crystal  symmetry  system  functional  remark  result
MgO  Fm-3m, no. 225  interstitial Na (Na_i)  r2SCAN with HSE06 band edges + a hydrogenic model with r2SCAN's band mass  a lower state may be missing; the host's gap may be too narrow  donor level (+/0) above Ev 6.49 eV; donor level (+/0) below Ec 0.05 eV
β-Si3N4  P63/m  P on N's site, on the 6h site with 3 Si neighbours at a mean 1.74 Å  r2SCAN with HSE06 band edges  the host's gap may be too narrow  donor level (+/0) above Ev 0.96 eV; donor level (+/0) below Ec 4.80 eV; transition level (0/2-) above Ev 5.10 eV; transition level (0/2-) below Ec 0.67 eV
C  Fd-3m  Be on C's site, in its lowest form at each charge  r²SCAN  -  double acceptor level (-/2-) above Ev 1.84 eV; pressure dependence of the (-1/-2) level above EV, d(ET − EV)/dP 0 meV/GPa; pressure coefficient of EC − ε(-1/-2) 5 meV/GPa
m-HfO2  -  O-site vacancy (V_O), 3-fold Hf-coordinated O site, mean distance 2.08 Å, total magnetic moment 1 μB for q = +1 and 0 μB for q = 0, metastable configuration for q = 0  r²SCAN  this method missed its lab check  donor level (+/0) above Ev 3.38 eV; donor level (+/0) below Ec 1.21 eV
ferroelectric orthorhombic ZrO2  -  S-for-O substitution (S_O), at the 4a Wyckoff position with 3 Zr + 1 O neighbours, average distance 2.23 Å  DD-RSH-CAM  -  transition level (4+/2+) above Ev 2.16 eV; transition level (4+/2+) below Ec 4.31 eV; transition level (2+/0) above Ev 2.68 eV; transition level (2+/0) below Ec 3.79 eV; acceptor level (0/-) above Ev 5.74 eV; acceptor level (0/-) below Ec 0.73 eV
free-standing 2H-MoS2 ML with Nb at one Mo site and an H atom adsorbed beside it  -  -  dielectric-dependent range-separated hybrid r2SCAN  depends on the cell's size; the same atoms are lower as another defect; such values missed their lab check  donor level (+/0) above Ev 0.10 eV; donor level (+/0) below Ec 2.65 eV; Fermi-level position of the +1/0 charge-state transition, with the vacuum level as zero -6.56 eV
selenium substituting for tin in a free-standing black-phosphorus-like puckered SnSe monolayer  -  -  r2SCAN+rVV10+SOC  depends on the cell's size; the same atoms are lower as another defect; one charge is never the lowest in HSE06 (negative U); such values missed their lab check  acceptor level (0/-) above Ev 0.27 eV; acceptor level (0/-) below Ec 1.03 eV; Fermi-level position of the 0/-1 charge-state transition, with the vacuum level as zero -4.38 eV
diamond cubic Si  -  S–Ni defect pair (S_Si–Ni_i), N↑ − N↓ equivalent to 1 μB at q = +1 and 0 μB at q = 0, higher-lying local minimum at q = +1  r²SCAN  it has rearranged away from the named sites; this method missed its lab check  donor level (+/0) above Ev 0.23 eV; donor level (+/0) below Ec 0.54 eV